First-principles data

DFT (r2SCAN) predicts that copper diffusing by the vacancy mechanism in TiSi (titanium monosilicide) [Pnma] (substituting for Si, with an Si vacancy partner, cell setting b < c < a) (remark: not checked against measurements) has a solute–vacancy binding energy (positive = attractive) of -0.03 eV.